Simulation summary

Calculations on Pr3InO (space group Pm-3m) with DFT (r2SCAN) yield a spectral position of the reflectivity minimum of 470 nm and a reflectivity at the dip of 56 %. With r2SCAN+rVV10, we obtain for ordered LaSb0.5P0.5 (space group R-3m, No. 166) a spectral position of the reflectivity minimum of 570 nm and a reflectivity at the dip of 30 %. Calculations on V3Fe (space group P4/mmm) with DFT (r2SCAN) yield a spectral position of the reflectivity minimum of 510 nm and a reflectivity at the dip of 53 %. With DFT (r2SCAN), we obtain for Sc4Ni2Ir (space group R-3m) a spectral position of the reflectivity minimum of 560 nm and a reflectivity at the dip of 39 %. Calculations on Y5RuAu2 (space group Pbam, No. 55) with DFT (r2SCAN) yield a spectral position of the reflectivity minimum of 450 nm and a reflectivity at the dip of 43 %. With DFT (r2SCAN), we obtain for La2YMgCo (space group P4/mmm, No. 123) a spectral position of the reflectivity minimum of 420 nm and a reflectivity at the dip of 46 %. With DFT (r2SCAN), we obtain for La2PdAu3In4 (space group P-4m2) a spectral position of the reflectivity minimum of 490 nm and a reflectivity at the dip of 40 %. Calculations on LaSc2S4 (space group Cmcm, No. 63) with DFT (r2SCAN) yield a spectral position of the reflectivity minimum of 720 nm and a reflectivity at the dip of 10 %.